crystal  space group  case  method  result
Cs3AgO  P63/mmc  (10-10) surface  r2SCAN  specific surface energy 0.1 J m-2
tetragonal BiInNb<sub>3</sub>  P4/nmm  -  r2SCAN  crystal density 9.22 g/cm³; decomposition energy ΔE<sub>d</sub> (compound minus competing phases) 28 meV atom⁻¹; atomization energy per atom 4.85 eV/atom; D(E<sub>F</sub>) 0.67 per eV per atom
monoclinic ScAg<sub>2</sub>SbO<sub>5</sub>  C2  -  r2SCAN+rVV10  enthalpy of formation -1.7 eV/atom
rhombohedral Zn<sub>4</sub>MgTe<sub>4</sub>Se  R3m  -  HSE06+D3  computed VBM–CBM gap 2.4 eV